Computed values

Compound, Functional, Remark, Binding energy per atom of the first monolayer relative to free atoms (positive = bound) [eV]
pseudomorphic Ni film on Au(111), rev-vdW-DF2, the same calculation in r2SCAN+rVV10 missed its lab check on wetting; the program warned about an electronic state, 3.86